formula  case  theory  remark  ΔG(separated reactants → product complex) at 25 °C [kJ/mol]
cleavage of the Si–Si bond in the Si cluster model SiH(SiH₃)₂-SiH₃ by aqueous F⁻  2 extra explicit H2O, [etchant] = 1 M, associative pathway  LC-ωPBE-D3(BJ)/SMD//B3LYP-D4  this method missed its lab check  -10.9
aqueous-phase silicon–nitrogen bond scission by two HF in silicon nitride modeled as the Si(NHSiH₃)(NH₂)₂-NHSiH₃ cluster  associative mechanism, 3 additional explicit waters, preformed etchant complex at 1 mol/L  LC-ωPBE-D3(BJ)/SMD//B3LYP-D4  this method missed its lab check  -119.6
cleavage of the Si–O bond by HF in water for the Si(OH)₃-OSi(OH)₃ cluster model of SiO₂  4 extra explicit H2O, [etchant] = 1 M, associative pathway  r2SCAN-D4/SMD//B3LYP-D4  this method missed its lab check  -5.4
cleavage of the Al–P bond by HBr in water for the AlCl₂(H₂O)-PH₂ cluster model of AlP  3 additional explicit water molecules, 1 M preassociated etchant, incoming ligand binds to the metal first  ωB97M-V/SMD//B3LYP-D4  this method missed its lab check; includes the metal's uptake of water; the metal may hold too few waters  -76.8
aqueous W–O hydrolysis (cluster: WO₂(OH)-OWO₂OH, model for: WO₃, reagent: H2O, assisting species: NH₃)  extra explicit H2O: 3, etchant: 1 mol/L, reaction type: hydrolysis  LC-ωPBE-D3(BJ)/SMD//B3LYP-D4  this method missed its lab check; includes the metal's uptake of water; the metal may hold too few waters; forms with a further bridge, which can be much lower, were left out  -58.8
reaction in which H₃PO₄ cleaves the Nb–N bond of NbO(OH)₂-NHNbO(OH)₂, a model fragment of an oxidised niobium nitride surface, in an aqueous medium  microsolvated by 3 extra waters, 1 mol/L etchant, metal binds the entering ligand first  LC-ωPBE-D3(BJ)/SMD//B3LYP-D4  this method missed its lab check; includes the metal's uptake of water; the metal may hold too few waters; forms with a further bridge, which can be much lower, were left out  -162.9
oxidative attack of H₂O₂ on the In–P bond of the In(OH)₂(H₂O)–PH₂ cluster model of InP in water  4 more waters included explicitly, 1 mol dm⁻³ etchant, oxidation proceeds stepwise  r2SCAN-D4/SMD//B3LYP-D4  this method missed its lab check; includes the metal's uptake of water; the metal may hold too few waters  -433.3
HCl-mediated aqueous cleavage of the Hf-O bond, doped/mixed HfO₂ cluster model Hf(OH)₃-OTi(OH)₃  3 additional explicit water molecules, 1 M preassociated etchant, incoming ligand binds to the metal first  ωB97M-V/SMD//B3LYP-D4  this method missed its lab check; includes the metal's uptake of water; the metal may hold too few waters; forms with a further bridge, which can be much lower, were left out  -67.1